Computed values

crystal & method & distance to the closest Nb atom at the foot of the step [angstrom] & q_Bader at the step foot [e] & absolute value of the Hirshfeld magnetic moment at the step's foot [μ_B] \\
\hline
a single Cu adatom at a close-packed step of Nb(110) & PBEsol & 2.48 & -0.53 & 0.00 \\